formula  space group  system  functional  remark  result
Al4CuPt3Ca2  C222, orthorhombic  Al-site Cd (site 1 of 3), 1 of 12 replaced  DFT-PBEsol  -  density of states N(E) averaged over approximately EF ± 0.4 eV 0.481 states/eV per atom
SnGe11  R3  neutral Sn vacancy, 48-atom cell  DFT-PBEsol  -  density of states N(E) averaged over approximately EF ± 0.4 eV 0.186 states/eV per atom
PbAl7Ir4Ta4  C2/m, monoclinic  distant dopant pair  r2SCAN+SOC  -  density of states N(E) averaged over approximately EF ± 0.4 eV 0.324 states/eV per atom
MoTiSiC3  P3m1, trigonal  neutral Mo-site vacancy (site 2 of 2), 48-atom simulation cell  HSE12s  -  density of states N(E) averaged over approximately EF ± 0.4 eV 0.208 states/eV per atom
TaCo2Al5  I4/mmm  neutral Ta vacancy, 40-atom cell  hybrid DFT (HSE06)  -  density of states N(E) averaged over approximately EF ± 0.4 eV 0.178 states/eV per atom
FeCoAl2  P4/mmm  -  DFT-PBEsol  -  density of states N(E) averaged over approximately EF ± 0.4 eV 0.774 states/eV per atom; near-EF spin polarization -34.56 %; largest local spin magnetic moment μ_spin 0.524 μB
Ir5Sc2B2Si  P4/mbm, tetragonal  -  r2SCAN+SOC  -  density of states N(E) averaged over approximately EF ± 0.4 eV 0.245 states/eV per atom
InIrGd  P31m, trigonal  -  DFT (r2SCAN)  -  density of states N(E) averaged over approximately EF ± 0.4 eV 0.620 states/eV per atom; near-EF spin polarization 8.62 %; largest local spin magnetic moment μ_spin 7.132 μB
InCuPd2  P4/mmm, tetragonal  neutral Cu antisite on the Pd site, 32-atom simulation cell  DFT-PBEsol  -  density of states N(E) averaged over approximately EF ± 0.4 eV 0.264 states/eV per atom
Au2Pd3Sr  P6/mmm, hexagonal  neutral interstitial Pd, 36-atom simulation cell  DFT (r2SCAN)  -  density of states N(E) averaged over approximately EF ± 0.4 eV 0.541 states/eV per atom
YCuZnAl2  I4mm  neutral Y interstitial, 25-atom cell  TM  doubtful: the average over energy may be far from the value at the Fermi level itself, and can even change the other way  density of states N(E) averaged over approximately EF ± 0.4 eV 0.380 states/eV per atom
D022 Al3V  I4/mmm, tetragonal  Al-site Mn (site 1 of 2), x_Mn = 6.67%  PBEsol+SOC  -  density of states N(E) averaged over approximately EF ± 0.4 eV 0.495 states/eV per atom; net spin magnetization integrated over the cell 4.206 μB; largest local spin magnetic moment μ_spin 3.064 μB; maximum absolute m_orb over all atomic sites 0.021 μB
GaZnBa  Pnma, orthorhombic  -  r2SCAN+D4+SOC  -  density of states N(E) averaged over approximately EF ± 0.4 eV 0.632 states/eV per atom
Hf4ZrTiN6  P3  neutral N interstitial, 36-atom cell  DFT-PBEsol  -  density of states N(E) averaged over approximately EF ± 0.4 eV 0.259 states/eV per atom
WNbS2Se2  P3m1, trigonal  Se-site As (site 3 of 4), 1 of 16 replaced  HSEsol  doubtful: the cells may differ in a second way, such as a distortion that only some of them made, so their differences needn't come from the stated change  density of states N(E) averaged over approximately EF ± 0.4 eV 0.297 states/eV per atom
ordered Fe5Ga0.5Al2.5  C2, monoclinic  neutral Al-site vacancy (next to 8 Fe and 2 Ga), 32-atom simulation cell  SOGGA11  -  density of states N(E) averaged over approximately EF ± 0.4 eV 0.923 states/eV per atom; near-EF spin polarization -27.49 %; net spin magnetization integrated over the cell 37.64 μB; largest local spin magnetic moment μ_spin 2.072 μB